Within DFT-PBEsol, the Ba-La-Cu compound BaLaCu4 (P6/mmm) (lattice parameters set to BaLaZn4 values) (remark: without LO-TO splitting) is found to have a highest Γ-point phonon frequency of 124 cm-1.
the Sr-Sc-In compound SrSc2In3 (P4/mmm) was studied in DFT-PBEsol (remark: without LO-TO splitting), where its highest Γ-point phonon frequency equals 190 cm-1.
the Zr-Nb-Fe compound ZrNbFe2 (P4/mmm) was studied in DFT-PBEsol (remark: without LO-TO splitting), where its highest Γ-point phonon frequency equals 269 cm-1.
Within PBEsol+U, ordered Cd0.5Zn0.5O (P63/mmc) (remark: without LO-TO splitting) is found to have a highest Γ-point phonon frequency of 807 cm-1.
Within DFT-HSE06, the Y-Co-Ga compound YCo4Ga (F-43m) ([001] axis strained uniaxially by -2%) (remark: without LO-TO splitting) is found to have a highest Γ-point phonon frequency of 307 cm-1.
Within PET-MAD-S 1.6 (machine-learned potential), the Zr-Mo-Ir compound Zr2Mo3Ir (R-3m) (remark: without LO-TO splitting) is found to have a highest Γ-point phonon frequency of 296 cm-1.
In4S3SeTe2 (R3m) (on the lattice of Sb4S3SeTe2) was studied in r²SCAN+D3(BJ) (remark: without LO-TO splitting), where its highest Γ-point phonon frequency equals 253 cm-1.
Within DFT-PBEsol, Zr3SiSe (Cmcm) (+0.8% isotropic strain within the (001) plane) (remark: without LO-TO splitting) is found to have a highest Γ-point phonon frequency of 355 cm-1.